Simulation summary

crystal  case  functional  remark  core-level Mo 3d5/2 binding energy (from the Fermi level, calibrated to one measured line) [eV]  core-level Mo 3d5/2 binding-energy shift (relative to the substrate's own line) [eV]  initial-state part of the Mo 3d5/2 shift (relative to the substrate's own line) [eV]  final-state (screening) part of the Mo 3d5/2 shift (relative to the substrate's own line) [eV]
bare Mo(110) slab  surface Mo atom (bonded to 10 Mo, and to Si and Cl of the adsorbate; 0.1 Å above the adsorbate-free surface's top heavy atom) beside reacted SiH2Cl2 (split into SiH2 (on Mo) and 2 × Cl (on Mo)), areal coverage of 0.89 per square nanometer  r2SCAN ΔSCF on r2SCAN+rVV10 geometries  its lab check passed, but had no case like this; other products may be lower  227.69  -0.21  -0.09  -0.12